DFT results

According to r2SCAN+rVV10, Be4MnN4Cl (I-4) has an atomic volume of 9.0 Å³ per atom.